First-principles data

DFT (PBEsol) gives Ge3Si3N8 (Pm) a formation energy of -0.67 eV per atom.
PET-OMAD-S (machine-learned potential) gives Hf3Ge2 (P4/mbm) a formation energy of -0.77 eV per atom.
revPBE gives beta-Sn-type indium antimonide (remark: doubtful: it includes the strain energy of another functional's geometry) a formation energy of 0.01 eV per atom. In experiments on InSb (F-43m), the formation enthalpy is -30.5 kJ/mol (298.15 K).
DFT (PBE) predicts that Zn4TiSiO8 (F-43m) (remark: doubtful: it includes the strain energy of another functional's geometry) has a formation energy of -1.94 eV per atom.
DFT (PBEsol) predicts that PtAg3Cu4 (R3m) has a formation energy of 0.05 eV per atom.
DFT (PBE) gives TiWO4 (Pc) (remark: doubtful: it includes the strain energy of another functional's geometry) a formation energy of -2.30 eV per atom.
DFT-LDA gives Sn3MoO8 (Immm) a formation energy of -1.94 eV per atom.
PBE+D3(BJ) gives InSb3Se3Te3 (Cm) a formation energy of -0.22 eV per atom.
DFT (PBEsol) gives CoNiSi4 (Pmmn) a formation energy of -0.56 eV per atom.
RPBE predicts that Ag2CuSn (P21/m) (remark: doubtful: it includes the strain energy of another functional's geometry) has a formation energy of 0.11 eV per atom.
DFT (PBE) predicts that Ba2ZrTiO6 (P4/mmm) (remark: doubtful: it includes the strain energy of another functional's geometry) has a formation energy of -3.16 eV per atom.
DFT (PBE) predicts that Sr5CaSnGeO2 (Amm2) (remark: doubtful: it includes the strain energy of another functional's geometry) has a formation energy of -1.45 eV per atom.
SevenNet-l3i5 (machine-learned potential) gives trirutile lithium hexafluorotitanate a formation energy of -3.29 eV per atom.
vdW-DF-C09 predicts that InGaTe5 (I-4) has a formation energy of -0.20 eV per atom.
AM05 gives CoNiAlAs (Pmc21) (remark: doubtful: it includes the strain energy of another functional's geometry) a formation energy of -0.33 eV per atom.
DFT (PBEsol) predicts that MnFeSb (P-62m) has a formation energy of 0.16 eV per atom.